Computed values

## SiSe2F5 [C2/m, no. 12]
v2-sregTM results
near-Fermi-level density of states (DOS, window half-width ≈ 0.2 eV): 0.116 states/eV per atom

## Cs2KInI4 [P2/m]
DFT-PBEsol results
VRH shear modulus G: 5.24 GPa
Hill-averaged Young's modulus: 13.78 GPa
Voigt-Reuss-Hill Poisson ratio ν_VRH: 0.315
longitudinal sound velocity v_l (polycrystalline): 2.199 km s⁻¹
polycrystalline shear wave velocity: 1.143 km s⁻¹

## SrMoF6 [P312, no. 149]
HISS results
largest atomic spin magnetic moment: 1.307 Bohr magnetons

## Hf2As [I4/mmm]
DFT-r2SCAN results
crystallographic density D_x: 12.28 g/cc
mean nearest-neighbor separation: 2.876 Å
a-axis length: 3.488 Å
unit cell dimension c: 9.602 Å
average distance from the As site to its 10 nearest neighbors: 2.965 Å

## ordered AlAs0.5Sb0.5 [Pmm2, no. 25]
DFT-r2SCAN results
formation energy: -0.41 eV atom⁻¹

## MnCoNi4 [Pmm2], at 10 GPa
rVV10 results
near-Fermi-level density of states (DOS, window half-width ≈ 0.2 eV): 1.494 states/eV per atom
degree of spin polarisation around E_F: -14.27 %
largest atomic spin magnetic moment: 2.461 Bohr magnetons

## Mg2Cu3P [R-3m, no. 166], same cell size and shape as Mg2Cu3As
r²SCAN-L results
near-Fermi-level density of states (DOS, window half-width ≈ 0.2 eV): 0.278 states/eV per atom

## MoCo2 [Cmcm]
r²SCAN+rVV10 results
V/N: 11.7 Å^3/atom

## VMo [P4/nmm, no. 129]
MACE-MPA-0 (machine-learned potential) results
formation energy: -0.09 eV atom⁻¹

## Cu4ZnSn [F-43m, no. 216]
DFT-HSE06 results
near-Fermi-level density of states (DOS, window half-width ≈ 0.2 eV): 0.151 states/eV per atom

## Li2TlAsSe4 [I-42m]
MACE-MPA-0 (machine-learned potential) results
lowest optical phonon frequency at Γ (imaginary shown as negative): 27.83 cm^-1

## Ba2Se3 [I41md, no. 109]
DFT-PBEsol results
V/N: 30.6 Å^3/atom

## MoIr2Cu [P4/mmm, no. 123]
HSEsol results
remark: without LO-TO splitting
maximum zone-center phonon frequency (no LO-TO splitting): 249 cm^-1

## Ge3Ga3Sb3SeS2 [P31m, no. 157], uniaxial strain ε = +2% along [11-20]
rVV10 results
V/N: 27.3 Å^3/atom

## ScCuTe2 [R3m]
DFT-PBEsol results
lowest optical phonon frequency at Γ (imaginary shown as negative): 69.14 cm^-1

## VPd2Pt [P4/mmm, no. 123], under biaxial strain of -2.4% in the (100) plane, other dimensions fixed
r²SCAN+SOC results
near-Fermi-level density of states (DOS, window half-width ≈ 0.2 eV): 0.833 states/eV per atom
largest atomic spin magnetic moment: 1.577 Bohr magnetons
magnitude of the largest atomic orbital magnetic moment: 0.061 Bohr magnetons

## Co2NiGe2 [R3m, no. 160], uniaxial strain ε = +0.8% along [11-20]
DFT-PBEsol results
near-Fermi-level density of states (DOS, window half-width ≈ 0.2 eV): 0.505 states/eV per atom
E_strained − E_unstrained: 0.394 meV per atom
σ (uniaxial, tension positive): 1.271 GPa

## KCdSbCl6 [P312]
DFT-r2SCAN results
low-frequency dielectric constant: 12.3

## ScAl3N4 [Pm], +3% biaxial strain in the (100) plane
vdW-DF2 results
V/N: 12.4 Å^3/atom

## Y2PdZnO6 [R-3, no. 148]
DFT-PBEsol results
average electron effective mass: 2.58 m₀

## RbScS2 [P63/mmc], on the lattice of CsScS2
DFT-r2SCAN results
mean nearest-neighbor separation: 2.841 Å
average distance from the Rb site to its 6 nearest neighbors: 3.400 Å

## CuBrCl [P2/m, no. 10]
rVV10 results
near-Fermi-level density of states (DOS, window half-width ≈ 0.4 eV): 0.504 states/eV per atom
degree of spin polarisation around E_F: -21.72 %
maximum zone-centre vibrational frequency of the computational cell: 281.3 cm^-1
largest atomic spin magnetic moment: 0.473 Bohr magnetons

## RbKSb2S4 [C2], -0.8% biaxial strain in the (001) plane
PET-OMat-S+D3(BJ) (machine-learned potential) results
remark: without LO-TO splitting
maximum zone-center phonon frequency (no LO-TO splitting): 325 cm^-1

## CaLiP [P63/mmc, no. 194]
DFT-HSE06 results
remark: without LO-TO splitting
maximum zone-center phonon frequency (no LO-TO splitting): 466 cm^-1